crystal & case & theory & remark & result \\
\hline
amorphous In-Ga-Zn oxide (In:Ga:Zn = 1:4:1) & O atom (bonded to 3 Ga at 1.84 to 2.04 Å), defect-free, quenched sample 1 & HSE06 on r2SCAN geometries & such values missed their lab check; a learned potential made the glass & ¹⁷O quadrupolar coupling constant C_Q 6.58 MHz \\
underdense amorphous InGaZnO$_{4}$ of density 4.75 g/cm³ & O atom (bonded to 2 Ga and 1 Zn; 2.82 Å from the defect) at an O vacancy holding one H (charge -1; as H on metal; the missing O was bonded to 2 In and 1 Ga; nearest metals Ga at 1.7 Å, In at 2.6 Å, Ga at 3.2 Å, Zn at 3.3 Å and In at 3.5 Å) & HSE06 on r2SCAN geometries & such values missed their lab check; a learned potential made the glass; it may ionize in a larger cell; metals trap two of the electrons, and in HSE06 such forms are almost never as stable as charge +1; the sign means little, as η is near 1 & ¹⁷O quadrupolar coupling constant C_Q 5.35 MHz \\
a-InGaZnO (In:Ga:Zn = 2:1:1) & O atom (bonded to 2 In and 1 Ga; 3.59 Å from the defect) at an O vacancy (charge 0; the missing O was bonded to 4 In; nearest metals In at 1.9 Å, In at 2.2 Å, In at 2.6 Å, In at 2.7 Å and Zn at 3.2 Å) & HSE06 on r2SCAN geometries & such values missed their lab check; a learned potential made the glass & ¹⁷O quadrupolar coupling constant C_Q 6.05 MHz \\
amorphous In-Ga oxide (In:Ga = 3:1) & O atom (bonded to 4 In at 2.06 to 2.33 Å), defect-free, quenched sample 2 & LAK on r2SCAN geometries & such values missed their lab check; a learned potential made the glass & ¹⁷O quadrupolar coupling constant C_Q -2.71 MHz \\
a-InGaZnO (In:Ga:Zn = 1:3:2) & O atom (bonded to 3 Ga; 2.71 Å from the defect) at interstitial H (charge +1; as a hydroxyl; nearest metals Ga at 2.4 Å, Zn at 2.5 Å, Ga at 2.9 Å, In at 3.0 Å and In at 3.0 Å) & LAK on r2SCAN geometries & such values missed their lab check; a learned potential made the glass & ¹⁷O quadrupolar coupling constant C_Q 5.63 MHz \\
amorphous In-Ga-Zn oxide (In:Ga:Zn = 3:1:2) & O atom (bonded to 2 In, 1 Ga and 1 Zn at 2.02 to 2.24 Å), defect-free, quenched sample 2 & r2SCAN with semicore states & such values missed their lab check; a learned potential made the glass & ¹⁷O quadrupolar coupling constant C_Q 1.92 MHz \\
amorphous gallium zinc oxide with an atomic Ga:Zn ratio of 2:1 & O atom (bonded to 2 Ga and 1 Zn; to 2 Ga and 2 Zn without the defect; 3.82 Å from the defect) at interstitial H (charge -1; as H on metal; nearest metals Ga at 1.7 Å, Ga at 1.8 Å, Ga at 3.2 Å, Ga at 3.3 Å and Ga at 3.6 Å) & LAK on r2SCAN geometries & such values missed their lab check; a learned potential made the glass; usually not the lowest form at this charge; includes a lasting rearrangement of the glass & ¹⁷O quadrupolar coupling constant C_Q 5.33 MHz \\
amorphous indium zinc oxide with an atomic In:Zn ratio of 1:2 & O atom (bonded to 1 In and 3 Zn; 2.74 Å from the defect) at an O vacancy (charge +2; the missing O was bonded to 2 In and 2 Zn; nearest metals In at 2.2 Å, Zn at 2.3 Å, Zn at 2.4 Å, In at 2.6 Å and Zn at 3.4 Å) & HSE06 on r2SCAN geometries & such values missed their lab check; a learned potential made the glass; includes a lasting rearrangement of the glass & ¹⁷O quadrupolar coupling constant C_Q -2.96 MHz \\
a-InGaZnO (In:Ga:Zn = 1:3:6) & O atom (bonded to 3 Zn; 2.97 Å from the defect) at an O vacancy holding one H (charge -1; as H on metal; the missing O was bonded to 2 Ga and 2 Zn; nearest metals Ga at 1.3 Å, Zn at 1.8 Å, Zn at 2.0 Å, Zn at 3.1 Å and Ga at 3.6 Å) & LAK on r2SCAN geometries & such values missed their lab check; a learned potential made the glass; metals trap two of the electrons, and in HSE06 such forms are almost never as stable as charge +1; includes a lasting rearrangement of the glass & ¹⁷O quadrupolar coupling constant C_Q 3.93 MHz \\
amorphous In-Ga-Zn oxide (In:Ga:Zn = 5:1:3) & O atom (bonded to 1 Ga and 2 Zn; 3.32 Å from the defect) at interstitial H (charge -1; as a hydroxyl; nearest metals Zn at 2.3 Å, Zn at 2.6 Å, Zn at 2.6 Å, In at 2.7 Å and Ga at 3.0 Å) & HSE06 on r2SCAN geometries & such values missed their lab check; a learned potential made the glass; it may ionize in a larger cell; metals trap two of the electrons, and in HSE06 such forms are almost never as stable as charge +1 & ¹⁷O quadrupolar coupling constant C_Q -4.56 MHz \\
amorphous In-Zn oxide (In:Zn = 1:3) & O atom (bonded to 1 In and 3 Zn; 3.83 Å from the defect) at interstitial H (charge +1; as a hydroxyl; nearest metals Zn at 2.2 Å, Zn at 2.3 Å, In at 2.7 Å, In at 2.8 Å and Zn at 2.9 Å) & r2SCAN meta-GGA & such values missed their lab check; a learned potential made the glass & ¹⁷O quadrupolar coupling constant C_Q 2.51 MHz; EFG asymmetry parameter η 0.73 \\
a-InGaZnO (In:Ga:Zn = 2:2:1) & O atom (bonded to 1 In, 2 Ga and 1 Zn at 1.82 to 2.30 Å), non-defective cell, melt-quench realization 4 & r2SCAN with semicore states & such values missed their lab check; a learned potential made the glass & ¹⁷O quadrupolar coupling constant C_Q -3.66 MHz \\
a-InGaZnO (In:Ga:Zn = 2:3:1) & O atom (bonded to 1 In and 2 Ga at 1.81 to 2.12 Å), non-defective cell, melt-quench realization 1 & r2SCAN with semicore states & such values missed their lab check; a learned potential made the glass & ¹⁷O quadrupolar coupling constant C_Q 5.02 MHz \\
amorphous indium gallium oxide with an atomic In:Ga ratio of 2:1 & O atom (bonded to 2 In and 2 Ga; 3.22 Å from the defect) at interstitial H (charge +1; as a hydroxyl; nearest metals In at 2.4 Å, In at 2.6 Å, In at 2.7 Å, In at 2.7 Å and Ga at 2.9 Å) & r2SCAN meta-GGA & such values missed their lab check; a learned potential made the glass & ¹⁷O quadrupolar coupling constant C_Q -1.99 MHz; EFG asymmetry parameter η 0.89 \\
a-InGaZnO (In:Ga:Zn = 5:1:6) & O atom (bonded to 1 In, 1 Ga and 2 Zn; 3.79 Å from the defect) at interstitial H (charge +1; as a hydroxyl; nearest metals Zn at 2.6 Å, Ga at 2.7 Å, Zn at 2.8 Å, Zn at 2.8 Å and In at 2.9 Å) & r2SCAN meta-GGA & such values missed their lab check; a learned potential made the glass & ¹⁷O quadrupolar coupling constant C_Q -1.87 MHz; EFG asymmetry parameter η 0.21 \\
a-InGaZnO (In:Ga:Zn = 1:1:4) & O atom (bonded to 2 In and 1 Zn at 1.90 to 2.07 Å), non-defective cell, melt-quench realization 2 & LAK on r2SCAN geometries & such values missed their lab check; a learned potential made the glass & ¹⁷O quadrupolar coupling constant C_Q 4.16 MHz \\
amorphous indium gallium oxide with an atomic In:Ga ratio of 1:2 & O atom (bonded to 3 Ga; 2.49 Å from the defect) at an O vacancy holding one H (charge +1; as H on metal; the missing O was bonded to 4 Ga; nearest metals Ga at 1.8 Å, Ga at 2.0 Å, Ga at 2.2 Å, Ga at 2.2 Å and Ga at 3.3 Å) & HSE06 on r2SCAN geometries & such values missed their lab check; a learned potential made the glass & ¹⁷O quadrupolar coupling constant C_Q 6.48 MHz \\
amorphous indium gallium oxide with an atomic In:Ga ratio of 1:5 & O atom (bonded to 3 Ga at 1.81 to 1.93 Å) (the higher in coupling of 2 such), non-defective cell, melt-quench realization 2 & r2SCAN with semicore states & such values missed their lab check; a learned potential made the glass & ¹⁷O quadrupolar coupling constant C_Q 5.21 MHz \\
amorphous gallium zinc oxide with an atomic Ga:Zn ratio of 1:1 & O atom (bonded to 1 Ga and 3 Zn at 1.83 to 2.40 Å), non-defective cell, melt-quench realization 1 & HSE06 on r2SCAN geometries & such values missed their lab check; a learned potential made the glass & ¹⁷O quadrupolar coupling constant C_Q 3.88 MHz \\
amorphous gallium zinc oxide with an atomic Ga:Zn ratio of 5:1 & O atom (bonded to 2 Ga and 1 Zn; 3.75 Å from the defect) at an O vacancy holding one H (charge +1; as H on metal; the missing O was bonded to 3 Ga; nearest metals Ga at 1.7 Å, Ga at 1.8 Å, Ga at 2.2 Å, Ga at 3.5 Å and Ga at 3.5 Å) & r2SCAN meta-GGA & such values missed their lab check; a learned potential made the glass & ¹⁷O quadrupolar coupling constant C_Q 5.22 MHz; EFG asymmetry parameter η 0.25 \\
a-InGaZnO (In:Ga:Zn = 3:1:1) & O atom (bonded to 4 In; 2.84 Å from the defect) at interstitial H (charge -1; as H on metal; nearest metals In at 2.0 Å, In at 2.0 Å, In at 2.8 Å, In at 2.9 Å and In at 3.0 Å) & r2SCAN meta-GGA & such values missed their lab check; a learned potential made the glass; usually not the lowest form at this charge; includes a lasting rearrangement of the glass & ¹⁷O quadrupolar coupling constant C_Q 2.32 MHz; EFG asymmetry parameter η 0.87 \\
amorphous indium gallium oxide with an atomic In:Ga ratio of 1:1 & O atom (bonded to 3 In and 1 Ga; 3.19 Å from the defect) at an O vacancy (charge 0; the missing O was bonded to 4 In; nearest metals In at 1.7 Å, In at 2.1 Å, In at 2.5 Å, In at 2.6 Å and Ga at 3.8 Å) & r2SCAN meta-GGA & such values missed their lab check; a learned potential made the glass; includes a lasting rearrangement of the glass & ¹⁷O quadrupolar coupling constant C_Q 2.77 MHz; EFG asymmetry parameter η 0.26 \\
a-InGaZnO (In:Ga:Zn = 4:1:1) & O atom (bonded to 4 In; 3.47 Å from the defect) at interstitial H (charge +1; as a hydroxyl; nearest metals In at 2.6 Å, In at 2.6 Å, In at 2.7 Å, In at 3.2 Å and In at 3.5 Å) & HSE06 on r2SCAN geometries & such values missed their lab check; a learned potential made the glass; the structure isn't a minimum in HSE06 & ¹⁷O quadrupolar coupling constant C_Q 2.87 MHz \\
a-InGaZnO (In:Ga:Zn = 3:2:1) & O atom (bonded to 2 In and 1 Ga; 3.47 Å from the defect) at interstitial H (charge -1; as a hydroxyl; nearest metals In at 2.6 Å, In at 2.7 Å, In at 2.9 Å, In at 2.9 Å and Ga at 3.2 Å) & LAK on r2SCAN geometries & such values missed their lab check; a learned potential made the glass; it may ionize in a larger cell; metals trap two of the electrons, and in HSE06 such forms are almost never as stable as charge +1; the sign means little, as η is near 1 & ¹⁷O quadrupolar coupling constant C_Q 4.34 MHz \\